Calculated properties

Be5Fe (F-43m), +1.5% uniaxial strain along [001]; TM; average DOS within approximately ±0.2 eV of the Fermi level 0.499 states/eV per atom; DOS spin polarization near EF -68.16 %; maximum local spin moment 1.519 Bohr magnetons; strain energy Es 1.259 meV atom⁻¹; stress along the uniaxial loading direction (positive for tension) 3.684 GPa
LuBiC3N6 (R3), biaxial ε∥ = +1%, (0001) plane; r2SCANh; theoretical Eg (direct) 4.044 eV
Pr2Fe2O3Se2 (I4/mmm); r²SCAN; ΔEf -2.3 eV per atom
Pt2NiGa (P4/mmm); PBEsol; single-crystal elastic constant C13 188.3 GPa; single-crystal elastic constant C33 291.3 GPa; single-crystal elastic constant C44 101.6 GPa; maximum local spin moment 0.001 Bohr magnetons; νH 0.331; isotropic aggregate VP 4.684 km/s
Cu6CoNi (P-6m2); SCAN (remark: doubtful); DOS spin polarization near EF -28.43 %
KHCl2 (R-3m), with the lattice vectors of KHBr2; HISS; bulk elastic modulus 4 GPa
Ca2HgO2Br2 (C2/m); PBEsol; theoretical energy band gap 2.8 eV
Co5Al (P4/mmm); rev-vdW-DF2; average DOS within approximately ±0.2 eV of the Fermi level 1.096 states/eV per atom; DOS spin polarization near EF -63.28 %; maximum local spin moment 1.650 Bohr magnetons
CaMgAu2Si2 (P-3m1); PBEsol; ΔEf -0.5 eV per atom
ZnSnO2 (Imma); r2SCAN+D3(BJ)-ATM; theoretical energy band gap 1.7 eV
CuInSi2O6 (R3); MACE-MPA-0 (machine-learned potential); single-crystal elastic constant C44 36.23 GPa; νH 0.318; isotropic aggregate VP 6.920 km/s; polycrystalline shear wave velocity 3.574 km/s; Debye temperature from elastic constants 548.7 K
Ga2S2Te (Immm); r²SCAN (remark: doubtful: two programs disagree under PBEsol); lattice constant c 12.20 Å